Simulation summary

[DFT (r2SCAN)] CuAu12Al6 [R-3]: mean Bader charge on copper atoms = 0.33 e, mean Bader charge on gold atoms = -0.99 e, mean Bader charge on aluminum atoms = 1.92 e
[DFT (r2SCAN)] Al2GaPtCa [#107]: Ga quadrupolar coupling magnitude = 8.52 MHz, highest NQR transition frequency for Ga = 4.26 MHz, Al-site V_zz = 1.62 ×10²¹ V/m², asymmetry parameter of the electric field gradient at Al = 0.42, Al quadrupolar coupling magnitude = 5.74 MHz, highest NQR transition frequency for Al = 1.67 MHz
[r2SCAN+rVV10 shifted to the HSE06 gap] Na2RbPSe4 [#114]: theoretical offset of the absorption onset above the band gap = 0.80 eV, absorption threshold for vertical transitions at α = 10 μm⁻¹ = 4.07 eV, linear absorption coefficient (direct transitions, 589 nm) = 0.00 per μm, η_max of an ideal 0.5 μm thick solar cell (direct transitions only) = 3.5 %
[r2SCAN+rVV10] Ga2La5Te2 [#64]: worst-axis ρ_0λ = 65.7 ×10⁻¹⁶ Ω m², charge-current spin polarization P_j = 52 %